Simulation summary

According to DFT-r2SCAN, Ta7Mo5 (P4/mmm) has a density of 14.34 g/cm³, an energy above competing phases of 4 meV/atom, a cohesive energy of 7.16 eV/atom and a states at Fermi level of 0.85 per eV per atom.
According to r²SCAN+U, CaV4O6 (P21/m) has a density of 4.90 g/cm³ and an energy above competing phases of 17 meV/atom.
According to r²SCAN+rVV10, thallium gallium selenide (I4/mcm) has a density of 6.94 g/cm³, an energy above competing phases of -81 meV/atom and a cohesive energy of 3.37 eV/atom. Experiment gives it a density of 6.72 g/cm³ (TlSe type, high-pressure form II, directly measured density).
At the DFT-r2SCAN level, Ho2In (P63/mmc) shows a density of 8.98 g/cm³, an energy above competing phases of -8 meV/atom and a states at Fermi level of 0.91 per eV per atom.
At the DFT-r2SCAN level, Y2PbS (I41/amd) shows a density of 6.55 g/cm³, an energy above competing phases of 78 meV/atom, a cohesive energy of 4.95 eV/atom and a states at Fermi level of 0.17 per eV per atom.
According to DFT-HSE06, thulium dititanate (Fd-3m) has a density of 7.29 g/cm³ and an energy above competing phases of 12 meV/atom. Measurements on it find a density of 7010 kg/m³.
At the r²SCAN+rVV10 level, strontium monoaluminate (P6322) shows a density of 3.53 g/cm³, an energy above competing phases of 47 meV/atom and a cohesive energy of 6.29 eV/atom.
At the DFT-r2SCAN level, Co2Sn3S3 (R-3) shows a density of 6.29 g/cm³, an energy above competing phases of -15 meV/atom and a cohesive energy of 3.91 eV/atom.
At the r²SCAN+rVV10 level, CaRhCu (Imma) shows a density of 6.83 g/cm³, an energy above competing phases of -19 meV/atom, a cohesive energy of 4.39 eV/atom and a states at Fermi level of 0.63 per eV per atom.
At the optB86b-vdW level, Ta3Cu2 (I4/mmm) shows a density of 14.29 g/cm³, an energy above competing phases of 29 meV/atom and a states at Fermi level of 0.62 per eV per atom.
According to DFT-r2SCAN, CdZn3S4 (I-42m) has a density of 4.34 g/cm³, an energy above competing phases of 11 meV/atom and a cohesive energy of 3.09 eV/atom.
At the DFT-r2SCAN level, TiCuSi (Pnma) shows a density of 5.68 g/cm³, an energy above competing phases of -41 meV/atom, a cohesive energy of 4.98 eV/atom and a states at Fermi level of 0.56 per eV per atom.
According to DFT-r2SCAN, Lu2CBi (P63/mmc) has a density of 11.34 g/cm³, an energy above competing phases of -34 meV/atom, a cohesive energy of 5.39 eV/atom and a states at Fermi level of 0.23 per eV per atom.
At the r²SCAN+rVV10 level, Ti3V2Ge3 (P63/mcm) (spin polarization neglected) shows a density of 6.46 g/cm³, a cohesive energy of 5.29 eV/atom and a states at Fermi level of 0.691 per eV per atom.
At the DFT-r2SCAN level, Li3Ir2Al3 (R3m) shows a density of 7.54 g/cm³, an energy above competing phases of -3 meV/atom, a cohesive energy of 4.38 eV/atom and a states at Fermi level of 0.32 per eV per atom.
At the DFT-r2SCAN level, Ca2PtRhO6 (P21/c) shows a density of 6.90 g/cm³, an energy above competing phases of 41 meV/atom and a cohesive energy of 5.05 eV/atom.